Simulation summary

PBE0-D3(BJ)//ωB97X-D3(BJ) run on gas-phase dissociative electron attachment e⁻ + SnCl3(OSiMe3) → SnCl3 + OSiMe3⁻ (remark: not checked against measurements) finished: thermochemical threshold energy at 0 K = 0.96 eV
r²SCAN+rVV10 run on monoclinic Hf0.5Zr0.5O2, space group P21/c, doped with lanthanum (6.25% of cation sites) and containing 1.56% compensating oxygen vacancies, clamped to the polar phase's (111) plane at +2% biaxial strain, in its own lowest orientation, one quasi-random Hf15Zr15La2O63 cell finished: volume per cation site = 34.20 Å³, mean in-plane stress (positive if tensile) = -1.7 GPa
ωB97M-V//ωB97X-D3(BJ) run on gas-phase dissociation OtBu⁺ (rearranged) → tBu + O⁺, parent molecule: tert-butoxyl radical (remark: not checked against measurements; unsure, as CCSD(T) disagrees) finished: dissociation energy at 0 K = 11.93 eV
rev-vdW-DF2 run on the reaction cyclo[C(CH2CH3)CH2CH2CHCHCH]* → cyclo[C(CH2CH3)CH2CHCHCHCH]* + H* on Ru(0001) (remark: this method missed its lab check) finished: activation barrier from the adsorbed reactant = 0.02 eV, energy of the transition state relative to the gas-phase reactant = -2.50 eV